First-principles data

formula & space group & case & functional & remark & result \\
\hline
CsCl-type uranium arsenide & - & Sn substituting for As, 1 of 16 replaced & PBEsol & - & density of states within about 0.4 eV of the Fermi level 2.255 states/eV per atom; spin polarisation near the Fermi level 74.09 %; net spin moment of the cell 42.21 μB; largest spin moment on one atom 2.207 μB \\
CaNiAgGe & P4/nmm, #129 & Si substituting for Ge, 1 of 8 replaced & r²SCAN+SOC & - & density of states within about 0.4 eV of the Fermi level 0.564 states/eV per atom \\
Au13Cu2 & P-1 & In substituting for Au (site 6 of 7), 1 in 26 & HISS & - & density of states within about 0.4 eV of the Fermi level 0.205 states/eV per atom \\
SrAuZnSi$_2$ & I$\bar{4}$m2, #119 & neutral vacant Sr site, 25-atom supercell & MS0 & - & density of states within about 0.4 eV of the Fermi level 0.273 states/eV per atom \\
Nb4AlC3 & P63/mmc & Si substituting for C (site 1 of 2), 4.17% Si & LDA & - & density of states within about 0.4 eV of the Fermi level 0.315 states/eV per atom \\
Zr3Pd4 & R-3 & Cu substituting for Pd (site 2 of 3), 1 in 16 & PBEsol & - & density of states within about 0.4 eV of the Fermi level 0.789 states/eV per atom \\
Ca2RuZn3 & R-3m & La substituting for Ca, 1 in 8 & PBEsol+U & - & density of states within about 0.4 eV of the Fermi level 0.540 states/eV per atom \\
Pd$_3$Al & P4/mbm, #127 & neutral vacant Pd site (13-fold site), 32-atom supercell & r²SCAN & - & density of states within about 0.4 eV of the Fermi level 0.502 states/eV per atom \\
Na$_{16}$Ba$_6$N & Im$\bar{3}$m, #229 & neutral vacant Na site (6-fold site), 46-atom supercell & PBEsol & - & density of states within about 0.4 eV of the Fermi level 0.825 states/eV per atom \\
NbW2Mo5 & I4/mmm & neutral W-on-Nb antisite, 32-atom cell & HSE06 & - & density of states within about 0.4 eV of the Fermi level 0.385 states/eV per atom \\
Ag$_9$ZnIn$_2$ & P4/mmm, #123 & Cd substituting for In, 1 of 4 replaced & HSE06 & - & density of states within about 0.4 eV of the Fermi level 0.257 states/eV per atom \\
PdNi$_5$ & P$\bar{3}$m1, #164 & - & HISS & doubtful: the cell isn't fully relaxed & density of states within about 0.4 eV of the Fermi level 0.376 states/eV per atom; spin polarisation near the Fermi level -41.23 %; largest spin moment on one atom 1.240 μB \\
PtNi$_3$Si$_5$ & P3m1, #156 & In substituting for Si (site 5 of 5), 1 of 20 replaced & optB88-vdW & - & density of states within about 0.4 eV of the Fermi level 0.305 states/eV per atom \\
ZrPd$_2$Si$_2$ & Cmc2$_1$, #36 & - & optB88-vdW & - & density of states within about 0.4 eV of the Fermi level 0.415 states/eV per atom \\
La8Rh5Co & I-4 & - & HSE12s & - & density of states within about 0.4 eV of the Fermi level 0.469 states/eV per atom \\
Zr$_6$PtGe$_2$ & P31m, #157 & neutral Pt-on-Ge antisite defect, 27-atom supercell & r²SCAN & - & density of states within about 0.4 eV of the Fermi level 0.915 states/eV per atom \\